Computed values

We ran PET-OMAD-S (machine-learned potential) on tetragonal Pt₂CuAl in P4/mmm (+3% [110] uniaxial strain, lateral dimensions fixed) and found that its energy relative to the unstrained cell is 11.35 meV/atom and its uniaxial stress, positive in tension is 8.434 GPa.
When monoclinic Hf₂Ti₂CN₃ in Cm (-0.8% (001) biaxial strain) is calculated with PET-MAD-S 1.6 (machine-learned potential), the energy relative to the unstrained cell is 2.167 meV/atom and the mean in-plane stress, positive in tension is -4.135 GPa.